{"compound": "Ta4ReC4", "space_group": "I4/m", "method": "r2SCAN meta-GGA", "cell volume per atom [Å3/atom]": 11.8}
{"compound": "YAg6Zn6", "space_group": "Immm", "method": "r2SCAN meta-GGA", "r2SCAN square-wire resistivity ρ (w = 8 nm, T = 300 K, any SOC correction included) [μΩ-cm]": 29.1, "Drude relaxation time at 300 K [fs]": 10.2, "r2SCAN Ziman electron-phonon resistivity at 77 K, SOC-corrected where applicable [μΩ-cm]": 3.73, "Drude plasma frequency calculated with r2SCAN [eV]": 5.05, "phonon-limited TCR at 300 K (r2SCAN, including any SOC correction) [% per K]": 0.347, "maximum-to-minimum directional resistivity ratio from r2SCAN with any spin-orbit coupling correction": 1.22}
{"compound": "Ce2Ta3Nb3Se6S6", "space_group": "P-62m", "method": "r2SCAN meta-GGA", "remark": "the magnetic order is undecided", "maximum atomic magnetic moment μ_max [μB]": 1.03, "magnetic polarization J [T]": 0.05}
{"compound": "IrV2O6", "space_group": "P4_2/mnm", "system": "(1 1 0) facet", "method": "r2SCAN meta-GGA", "surface energy γ [J/m2]": 0.85}